Computed values

Task: estimate the LDA result for AgNi₃Pd in C2/c, no. 15.
Answer: magnetic moment 0.39 μB/atom

Task: estimate the DD-RSH-CAM result for manganese telluride in Cmc2₁, no. 36 (+2.4% biaxial strain in the (100) plane, other dimensions held).
Answer: magnetic moment 0.00 μB/atom

Q: What does r²SCAN give for CsCl-type MnRh (on the lattice of RhGa)?
A: The magnetic moment is 2.06 μB/atom.

Q: What does PBEsol+SOC give for La₂MnSn in R3m, no. 160 (remark: not the ground state)?
A: The magnetic moment is 0.70 μB/atom.